| Compound | Symmetry | Case | Method | Mean of the two principal surface stresses (tension positive) [N/m] |
|---|---|---|---|---|
| Mg₂TaN₃ | C2/c, monoclinic | (1 1 0)-oriented surface, top layer MgN, then Mg | r2SCAN | -0.5 |